First-principles data

compound  symmetry  functional  rigidity modulus [GPa]  modulus of elasticity in tension [GPa]
NbOBr3  P-421m, No. 113  r²SCAN+rVV10  11  28
Cs2PtCd  P-3m1, No. 164  GGA-PBEsol  7  19
HoGeTe3  R-3  r²SCAN+rVV10  16  39
Cs2NiTe3  P21/m, No. 11  r²SCAN+rVV10  6  16
αII-VO(PO4)  -  r²SCAN  43  97
Y2Zr3N4  R-3m, No. 166  r²SCAN  58  156
FeCo47Si23B  Pm, No. 6  r²SCAN  112  290
Zn2V3O8  R-3m  r²SCAN+U  56  150
BiPtTe  P213  r²SCAN  38  100
Ir2Mo3O12  Ia-3d, No. 230  r²SCAN+U  30  78
Fe3Au2Al2  I4/mmm, No. 139  r²SCAN  51  138
BiPd2Te2  P63/mmc, No. 194  r²SCAN  16  43
Co4Ge3As  Pm, No. 6  r²SCAN  97  240
stibioclaudetite (SbAsO3)  -  r²SCAN+D4  18  42
SmPt3Ge  P4mm  r²SCAN  53  139
Cu4NiPt4IrTe11I4  C2/m  r²SCAN+rVV10  18  46
MgZnAs2  Pca21, No. 29  r²SCAN+rVV10  32  83
VWO5  P-1  r²SCAN+U  56  148
ZnTa2O6  P-3, No. 147  r²SCAN  57  151
TaOI2  C2/m, No. 12  r²SCAN+rVV10  29  72
Ag2GeTeO6  R3, No. 146  r²SCAN+rVV10  19  55
CaYAlHfO6  P-1, No. 2  r²SCAN  105  266
CsPaAs2  P63/mmc, No. 194  r²SCAN  22  56
CsHf20HTe8  Pm, No. 6  r²SCAN+rVV10  22  56
LiTa4Os5  C2/m, No. 12  r²SCAN  145  373
Ca9(HTe)(OH)17  Cm, No. 8  r²SCAN+rVV10  15  38
NaHf4Cu2Si4As2Se2Cl  I4/mmm, No. 139  r²SCAN+rVV10  45  113
Mo3GaSi5  P2, No. 3  r²SCAN  161  384
Nb29Se6S4  C2/m, No. 12  r²SCAN  37  96
Ta3Ir12Ge2  C222, No. 21  r²SCAN  151  386
Mn4CoGe3  P-31m, No. 162  r²SCAN  58  149
Co2GaB2  Immm  r²SCAN  105  268